Simulation summary

Compound, Symmetry, Method, Shear modulus [GPa], Young's modulus [GPa]
Nb3Fe3B, Fd-3m, r2SCAN meta-GGA, 92, 236
hexagonal Mg2FeO3(OH)2, P6_3/mmc, r2SCAN+rVV10, 54, 136
rhombohedral K6Sr2Ti3Ru4TeO24, R-3m, r2SCAN meta-GGA, 110, 272
KCr3O8, P21/c, r2SCAN+U, 24, 59
YVGe, I4/mmm, r2SCAN meta-GGA, 62, 151
trigonal Ra3SrSi2O8, P-3m1, r2SCAN meta-GGA, 43, 110
orthorhombic intermetallic CsBaBi, Pnma, r2SCAN+rVV10, 7, 19
tetragonal rhodium tantalum oxide RhTaO4, I4_1md, r2SCAN meta-GGA, 94, 250
monoclinic Cs3FeI2Br3F, Pc, r2SCAN+U, 5, 12
trigonal gallium vanadium sulfide Ga2V2S5, P-3m1, r2SCAN meta-GGA, 20, 50
cubic samarium magnesium sulfide Sm2MgS4, Fd-3m, r2SCAN meta-GGA, 25, 66
monoclinic barium indium oxide Ba8In6O17, C2/m, r2SCAN meta-GGA, 37, 97